When Sr on the Ag site in monoclinic AgZnGaS3 [Cm] (in the growth limit that most favours this defect) is calculated with r2SCAN with HSE06 band edges, the formation energy with Fermi level in mid gap is 1.73 eV.
We ran r2SCAN+rVV10 with HSE06 band edges on As on S's site in Ga2TeS4 [I4/m] (in the growth that favours it most) and found that its formation energy with Fermi level in mid gap is 1.40 eV.
When a vacant Sr site in orthorhombic Sr2MgBiSb [Cmc21] (4a site at x = 0, y = 0.03, z = 0, growth conditions giving the lowest defect formation energy) is calculated with r2SCAN+rVV10 with HSE06 band edges, the formation energy with Fermi level in mid gap is 1.38 eV.
When S on N's site in Li(NH3)BH4 [Pnma] (in equilibrium with the phases into which the crystal would decompose) is calculated with r2SCAN+rVV10 with HSE06 band edges, the formation energy with Fermi level in mid gap is 3.51 eV.
We ran r2SCAN with HSE06 band edges on La on the Sr site in double perovskite Sr2ScTaO6 [P21/c] (in the growth limit that most favours this defect) (remark: further charges may be stable) and found that its formation energy with Fermi level in mid gap is -1.70 eV.
When Pt on La's site in La2MgPtO6 [P21/c] (in the growth that favours it most) is calculated with r2SCAN with HSE06 band edges, the formation energy with Fermi level in mid gap is 2.36 eV.
We ran r2SCAN+rVV10 with HSE06 band edges on a vacant Te site in tetragonal Cu2InAlTe4 [I-42m] (in the growth limit that most favours this defect) (remark: further charges may be stable) and found that its formation energy with Fermi level in mid gap is 2.15 eV.
When Co on the Mo site in tetragonal Y2Mo3O12 (yttrium molybdate) [P-421m] (4e position (0.21, 0.71, 0.64), grown under conditions most conducive to this defect) is calculated with r2SCAN with HSE06 band edges, the formation energy with Fermi level in mid gap is 4.39 eV.
We ran r2SCAN with HSE06 band edges on Cu vacancy in Cu2S [P43212] (in the growth that favours it most) and found that its formation energy with Fermi level in mid gap is 0.25 eV.
When B on Ga's site in FeGa3 [P42/mnm] (site 4c at 0 0.5 0, in the growth that favours it most) is calculated with r2SCAN with HSE06 band edges, the formation energy with Fermi level in mid gap is 1.60 eV.
We ran r2SCAN with HSE06 band edges on a vacant Hf site in tetragonal Hf2RuPdBi2 [I-42d] (in the growth limit that most favours this defect) (remark: further charges may be stable) and found that its formation energy with Fermi level in mid gap is 2.46 eV.
We ran r2SCAN with HSE06 band edges on S on P's site in MnP4 [Cc] (site 4a at 0.2 0.25 0.44, in the growth that favours it most) (remark: further charges may be stable) and found that its formation energy with Fermi level in mid gap is 1.09 eV.